Calculated properties

[DD-RSH-CAM] ordered Sc0.125Al0.875N [Cm], manganese dopant on a scandium site (Mn_Sc), ordered alloy: minimum Mn–N interatomic distance in charge state +3 = 1.87 angstrom, Mn off-site displacement, q = +3 = 0.02 angstrom, minimum Mn–N interatomic distance in charge state +2 = 1.87 angstrom, Mn off-site displacement, q = +2 = 0.03 angstrom, minimum Mn–N interatomic distance in charge state +1 = 1.90 angstrom, Mn off-site displacement, q = +1 = 0.02 angstrom